Calculated properties

crystal  symmetry  case  method  remark  result
Ti5Si3  P63/mcm  S migration by the interstitial mechanism, at the highest saddle for diffusion along [001], S next to 3 Ti  r2SCAN  rough, from a coarse k-mesh  V<sub>rel</sub> 16.2 Å^3
a-InGaZnO<sub>4</sub> (low density, 5.24 g/cc)  -  O atom (bonded to 1 In, 1 Ga and 1 Zn; 2.86 Å from the defect) at an O vacancy with one H 4.2 Å away (charge -1; as H on metal; the missing O was bonded to 2 In and 1 Zn; the metals nearest to the vacant site are In at 1.6 Å, In at 1.8 Å, Zn at 2.2 Å, Zn at 2.6 Å and In at 3.4 Å)  r2SCAN  not checked against measurements; a learned potential made the glass; metals trap two of the electrons, and in HSE06 such forms are almost never as stable as charge +1; without the cell's charged background, about 0.2 eV higher per unit of positive charge; with the core hole its sign may differ  O 1s XPS binding energy shift (initial-state approximation) referenced to the mean of all O sites in the defect-free film -0.31 eV; O 1s binding energy shift without final-state effects, relative to the same atom in the absence of the defect -0.03 eV
C-type Sc<sub>2</sub>O<sub>3</sub>  -  vacant oxygen site, net spin 0 μB at charge 0 and 1 μB at charge -1  r²SCAN + one-dimensional multiphonon theory with HSE06 coupling  one charge would lose its carrier to a band; such values missed their lab check badly, and real capture can be far faster  direct nonradiative multiphonon electron capture cross section at room temperature, initial charge state 0 6.3e-18 cm²
cubic BeTe  F-43m  in tension along [100], other stresses relaxed  r2SCAN  past the first instability in r2SCAN  stored elastic energy at 30% elongation 474.5 meV per atom; stored elastic energy at 32.5% elongation 547.8 meV per atom; stored elastic energy at 35% elongation 624.2 meV per atom; stored elastic energy at 37.5% elongation 703.4 meV per atom; stored elastic energy at 40% elongation 784.7 meV per atom; stored elastic energy at 42.5% elongation 867.8 meV per atom
c-BN  -  complex of carbon replacing boron and carbon replacing boron, charge -1, spin 1/2, about C1 symmetry, nucleus: B with 4 N at 1.55 to 1.61 Å, 2.65 Å from the atom with the most spin  PBEsol on HSE06 geometries  this charge is never the stable one  a<sub>iso</sub>(¹¹B) 18.9 MHz; A<sub>dip</sub>(¹¹B) (A∥ = A<sub>iso</sub> + 2A_dip) 2.01 MHz; Voronoi spin population of the atom 0.018 electrons
a-InZnO (In:Zn = 1:5)  -  O atom (bonded to 1 In and 3 Zn; 3.30 Å from the defect) at interstitial H (charge -1; as H on metal; nearest metals In at 1.8 Å, Zn at 2.7 Å, In at 2.8 Å, Zn at 2.9 Å and Zn at 2.9 Å)  LAK on r²SCAN geometries  such values missed their lab check; a learned potential made the glass; usually not the lowest form at this charge; includes a lasting rearrangement of the glass  ¹⁷O NMR quadrupolar coupling parameter C_Q -1.56 MHz
hydroxylated hexagonal La2O3(0001), with 10.0 OH per nm²  -  reaction O-H* + HfCp(NMe2)3 → O-Hf(C5H5)(NMe2)2* + HNMe2 (first ligand exchange), 1.20 nm² cell  r²SCAN+rVV10  -  vibrational zero-point contribution to the energy barrier from the adsorbed state -0.11 eV; zero-point energy correction to the transition-state energy relative to the separated reactants -0.05 eV; zero-point energy correction to the reaction energy (separated reactants to separated products) 0.04 eV
(010)-oriented β-Ga<sub>2</sub>O<sub>3</sub> with a hydroxylated surface (terminal OH: 5.8 × 10¹⁴ cm⁻², bridging OH: 5.8 × 10¹⁴ cm⁻²)  -  reacted SiMe3Cl (split into C3H9Si (on O) and Cl (on Ga)), coverage 0.73 per nm²  r²SCAN on r²SCAN+rVV10 geometries  other products may be lower  vacuum level (VL) shift due to the adsorbate, referenced to the adsorbate-free surface -0.12 eV
shorted metal-ferroelectric-metal structure of Pca2_1 Hf<sub>0.5</sub>Zr<sub>0.5</sub>O<sub>2</sub>(001) with W(110) as top and bottom electrodes  -  8 cation planes thick, ordered alloy, bcc W strained to fit the film, single domain, polarization counted from cubic fluorite, with Ge in place of all the outermost cations at its top interface, polarized away from the top interface, planes counted from the interface that the polarization points away from  r²SCAN+rVV10  not checked against measurements; an interface reacted  DOS at the Fermi level in cation layer 7 0.0090 per eV per cation; DOS at the Fermi level in cation layer 8 0.21 per eV per cation
single S atom with free-standing graphene containing a 21.8° tilt boundary of 5- and 7-membered rings  -  -  transition-state theory on HSE06-D3(BJ) on r²SCAN+rVV10 geometries  not checked against measurements; bonds of the sheet break open; a lower site may be missing; the atom probably desorbs more easily than it passes; rough, by a factor of ten or more; no tunnelling  log₁₀(k/s⁻¹) for through-sheet barrier crossing from the landing site at 25 °C -80.7; log₁₀(k/s⁻¹) for through-sheet barrier crossing from the landing site at 400 °C -29.0
nitrogen vacancy near the a-Al<sub>2</sub>O<sub>3</sub>/a-Si<sub>3</sub>N<sub>4</sub> interface  -  4.1 Å into the amorphous Si3N4 from interface 2, at a site bonded to 2 Si  TASK  one site in one model; its rebonding leaves an atom further out short of a bond; the same calculation in HSE06 missed its lab check  effective U for charge state +1 2.49 eV
(2 × 2) reconstruction of H-covered GaP(001)  -  reaction Si2H6(g) + H* → SiH3* + SiH4(g) (exchange with a surface group; the molecule's Si atom bonds to the surface group's H atom, and the rest of the molecule stays on the surface) at a surface P atom, one H on each dimer, 1.18 nm² cell  r²SCAN+rVV10  not checked against measurements  E<sub>act</sub> (adsorbed reactants → TS) 1.78 eV; energy of the activated complex with the isolated reactants taken as zero 1.31 eV; ΔE‡_rev (adsorbed products → TS) 1.25 eV; overall barrier E<sub>b</sub> (biggest climb from any state to a downstream state, up to and including desorption) 1.78 eV
fluorinated bixbyite In<sub>2</sub>O<sub>3</sub>(111) with 3.4 F/nm²  -  reaction In* + 3 F* + Htfac(g) → In vacancy + InF2(tfac)(g) + HF(g) (tfac = trifluoroacetylacetonate) at a top In atom (originally bonded to 3 O and 3 F), 1.78 nm² cell  ωB97M-V//r²SCAN+rVV10  r2SCAN+rVV10 missed its lab check on which materials etch  ΔE<sub>rxn</sub> per atom removed (overall reaction) 5.79 eV
cubic C  Fd-3m  complex of sulfur on a lattice site and sulfur on a lattice site, charge 0  r2SCAN  such values missed their lab check; one k-point can split like atoms by about 0.3 eV  average change in carbon 1s binding energy from its perfect-crystal value for 2 atoms 2.1 Å from the defect center (initial-state approximation) -0.45 eV; average change in carbon 1s binding energy from its perfect-crystal value for 4 atoms 2.2 Å from the defect center (initial-state approximation) -0.49 eV; initial-state shift in C 1s core-electron binding energy (ΔCEBE) from its perfect-crystal value, for a single atom 2.6 Å from the defect center 0.24 eV; average change in carbon 1s binding energy from its perfect-crystal value for 9 atoms 2.7 Å from the defect center (initial-state approximation) 0.23 eV
isolated Nb adatom at the A-type step (square microfacet) of Os(0001)  -  -  transition-state theory on r²SCAN+rVV10  this method missed its lab check on barriers  per-path rate constant for hopping along the foot of the step at 25 °C 7.7e-07 s⁻¹; per-path rate constant for hopping along the foot of the step at 100 °C 0.0046 s⁻¹; per-path rate constant for hopping along the foot of the step at 250 °C 91 s⁻¹; per-path rate constant for hopping along the foot of the step at 400 °C 22000 s⁻¹
dissociation of adsorbed CCCH(O)O into adsorbed CCCHO and O on Ir(100)  -  -  rev-vdW-DF2  this method missed its lab check  barrier height from the adsorbed reactant to the transition state 0.17 eV